At the EAM (force field) level, CoPt2Pd3 [R32] shows an elastic constant C44 of 45.24 GPa, a Poisson's ratio (Hill average) of 0.379, a longitudinal speed of sound in a polycrystal of 4.650 km/s, a transverse speed of sound in a polycrystal of 2.054 km/s and an elastic Debye temperature of 285.0 K.
At the PBEsol+DMFT level, MnMgGe [I4mm] shows a calculated band gap of 0.00 eV.
At the r²SCAN level, AgKMnTe2 [I-4m2] shows a mean electron mass of 0.91 electron masses.
According to HSE06, Zn6MnO8 [Fm-3m] has a net moment of 0.20 μB per atom.